We ran r²SCAN+rVV10 on trigonal CoGa2Se4 in P-3m1 (remark: the magnetic order is undecided) and found that its largest site-resolved magnetic moment is 1.13 μB, its magnetisation μ0M is 0.08 T, its magnitude of the spin polarization at the Fermi level is 100 % and its lowest energy among non-FM spin configurations, referenced to FM is 0.0 meV per magnetic atom.
We ran a search for surface states (r²SCAN) on cubic Ba2SrUO6 in Fm-3m (remark: a learned potential puts a cut that couldn't be used 0.10 J/m² lower; the crystal distorts in a learned potential) and found that its theoretical extent of unoccupied surface states into the band gap is 0.02 eV, its theoretical in-gap extent of occupied surface states above the bulk VBM is 0.78 eV and its theoretical total in-gap energy width of surface states is 0.80 eV.